{"compound": "α-Sr3P2O8", "space_group": "R-3m", "system": "ε_[11-20] = +2%, uniaxial", "method": "PBE0@PBE", "computed energy gap [eV]": 8.2}